{"compound": "Hf2Zr7", "space_group": "P-62m", "method": "r2SCAN", "electrons per atom (filled shells, Hf 5d)": 3.1, "band centre from the Fermi level (filled shells, Hf 5d) [eV]": -1.55, "electrons per atom (filled shells, Zr 4d)": 3.1, "band centre from the Fermi level (filled shells, Zr 4d) [eV]": -1.56}
{"compound": "Cs2 Se2 Te1 V1", "space_group": "C2/m", "method": "r²SCAN+rVV10 shifted to the HSE06 gap", "theoretical onset above band gap [eV]": 0.17, "onset of direct absorption at 10 per μm [eV]": 2.71, "direct absorption at 589 nm [per μm]": 0.13, "efficiency of an ideal solar cell 0.5 μm thick by direct absorption [%]": 13.4}